First-principles data

According to DFT-r2SCAN, Y2PtSi [Amm2] has an E_f of -1.14 eV per atom.
According to DFT-PBEsol, TaNb3AsBi3 [Pmm2] (-1.2% uniaxial strain parallel to [010]) has a DOS near EF (about ±0.2 eV) of 0.276 states/eV per atom, a strain-induced change in total energy of 0.912 meV atom⁻¹ and a σ_uniaxial (tensile > 0) of -1.173 GPa.
According to HISS, Ti3VCN [Imm2] has a theoretical bandgap of 0.00 eV.
According to DFT-HSE06, HfRuNiSi2 [I-4m2] has a C33 of 367.4 GPa, a C44 of 102.4 GPa, a Poisson's ratio νH in the Hill approximation of 0.279, a polycrystalline longitudinal sound velocity of 6.143 km/s, a transverse acoustic velocity vT in polycrystalline form of 3.403 km/s and a Debye temperature from elastic wave velocities of 466.2 K.
According to DFT-PBEsol, EuZn3In [I4mm] has a theoretical bandgap of 0.00 eV.
According to DFT-r2SCAN, CdZn3Se2Te2 [R3m] (+1.5% uniaxial strain parallel to [11-20]) has a lowest optical-branch frequency at the BZ center (negative for an imaginary mode) of 28.31 cm-1.
According to DFT-HSE06, Y2In2BN5 [R-3m] (remark: doubtful: two programs disagree under PBEsol) has an E_f of -0.14 eV per atom.
At the DFT-r2SCAN level, BaMgGa3 [I-4m2] shows a lattice parameter a of 4.539 Å, a c lattice constant of 11.48 Å, a density ρ of 5.204 g/cc and an average nearest-neighbor distance ⟨dNN⟩ of 2.845 Å.
According to DFT-PBEsol, tetragonal barium dioxide [I4/mmm] (strained +3% in shear between [001] and [110]) has a strain-induced change in total energy of 1.403 meV atom⁻¹ and a shear component of the stress tensor of 0.940 GPa.
At the DFT-r2SCAN level, Cs2Na2HgAs2 [R-3m] shows a lowest optical-branch frequency at the BZ center (negative for an imaginary mode) of 29.16 cm-1.
At the PET-OMAD-S (machine-learned potential) level, LiVF6 [C2/m] (+2.4% uniaxial strain along [001]) shows a volume of 13.7 Å³ per atom.
At the DFT-HSE06 level, ScAgCd2 [Fm-3m] (same cell size and shape as ScAgZn2) shows a lowest optical-branch frequency at the BZ center (negative for an imaginary mode) of 153.3 cm-1.